First-principles data

- triclinic Ga3Al3As4P2 (P1): revPBE+D3(BJ) (remark: doubtful) electron effective mass 0.37 m_e
- ScIn3Si4O14 (C2): PBE electron effective mass 0.42 m_e
- cubic Pb2LaPO6 (Fm-3m): PBEsol electron effective mass 0.31 m_e
- monoclinic BiAsSb2S6 (Cm): rVV10 electron effective mass 0.27 m_e
- triclinic Cs3P2Br4Cl5 (P1): r2SCAN (remark: doubtful) electron effective mass 0.61 m_e
- trigonal Mg4SnSi3N8 (P3m1): PBE electron effective mass 0.24 m_e
- orthorhombic HfSnSi2O8 (Imm2): PBE electron effective mass 0.32 m_e
- Al4P2AsSb (Pm): PBEsol (remark: doubtful) electron effective mass 0.31 m_e
- berlinite AlPO4: PBE electron effective mass 0.52 m_e
- KRb2Au3Sb2 (R-3m): LDA electron effective mass 0.16 m_e
- orthorhombic Al3SbAs2 (Cmc2_1): PBE (remark: doubtful) electron effective mass 0.17 m_e
- BaPbSO5 (Cm): PBEsol electron effective mass 0.79 m_e